Task: estimate the B2GP-PLYP-D3(BJ)//ωB97X-D3(BJ) result for the gas-phase dissociative ionization e⁻ + BMe2(SMe) → BMe(SMe)⁺ + CH3 + 2 e⁻ (remark: not checked against measurements).
Answer: thermodynamic threshold (T = 0 K) 10.55 eV

Q: What does r2SCAN+rVV10 give for layered hexagonal AlN doped with 16.7 cat% B, held flat (in-plane cell vectors of the wurtzite phase's (0001) plane scaled by +2% biaxial strain, one special quasi-random Al₄₀B₈N₄₈ cell)?
A: The ECN of Al is 3.7, the mean bond length around Al is 1.862 Å, the ECN of B is 2.8, the mean bond length around B is 1.497 Å, the ECN of N is 2.9 and the mean bond length around N is 1.728 Å.

Task: estimate the r2SCAN+rVV10//rev-vdW-DF2 result for dissociation of adsorbed CH₂OH into CHOH* and H* on Al-terminated θ-CuAl₂(001) (remark: the same calculation in rev-vdW-DF2 missed its lab check).
Answer: barrier height from the adsorbed reactant to the transition state 1.47 eV

Task: estimate the GGA-PBEsol result for Ta at the bcc Mo Σ13 (510)[001] symmetric tilt boundary (areal solute density 1/0.76 nm⁻²) (remark: the same calculation in r2SCAN missed its lab check).
Answer: segregation energy at the preferred site with respect to the substitutional position in bulk Mo (negative = exothermic) -0.36 eV

Task: estimate the harmonic transition-state theory on RPBE//rev-vdW-DF2 result for Nb(CH₃)₂* → Nb(CH₃)* + CH₃* on Si-terminated NbSi₂(10-12).
Answer: log10 of the reverse rate coefficient in s⁻¹ per surface site at 300 °C, for unit coverages of the reacting species 6.2

Q: What does PBEsol on HSE06 geometries give for the C_Si-Sn_Si associate in low quartz (SiO₂) (charge +1, spin 1/2, about C1 symmetry, nucleus: O with 1 Si at 1.67 Å, with the most spin)?
A: The isotropic hyperfine parameter a for ¹⁷O is -22.2 MHz, the electron–nuclear dipolar coupling constant T for ¹⁷O (A∥ = A_iso + 2T) is -119 MHz, the ¹⁷O quadrupole coupling constant is -13.7 MHz and the Voronoi spin population of the atom is 0.824 electrons.

Task: estimate the LAK on r2SCAN geometries result for an In atom (neighbours O at 2.06, 2.12, 2.16, 2.18 and 2.29 Å; nearest metal In at 3.07 Å; 2.04 Å from the defect) with the most spin in its sphere at an O vacancy (charge +1; the missing O was bonded to 3 In and 1 Zn; nearest metals In at 2.0 Å, Zn at 2.1 Å, In at 2.3 Å, In at 2.3 Å and In at 3.7 Å) in amorphous In-Ga-Zn-O (In:Ga:Zn = 2:1:1) (remark: not checked against measurements; a learned potential made the glass; it may ionize in a larger cell; the isotropic part lacks core polarization; this form is never the stable one in HSE06).
Answer: isotropic hyperfine interaction with the indium-115 nucleus 1252 MHz, smallest-magnitude eigenvalue of the In-115 hyperfine matrix 1210 MHz, ¹¹⁵In HFCC (intermediate-magnitude principal component) 1211 MHz and principal value of A(¹¹⁵In) with the largest magnitude 1334 MHz

Q: What does RPBE on r2SCAN geometries give for Ag at an Ru site in a-Ru₇₀Ta₃₀ (mean value over the sites sampled) (remark: not checked against measurements; a learned potential made the glass; only 2 sites gave a value; sites were chosen for an easy hop of the host's atom)?
A: The attractive interaction energy with a neighbouring Ru vacancy (negative if repulsive) is 0.26 eV and the migration energy for exchange with a neighbouring Ru vacancy is 0.09 eV.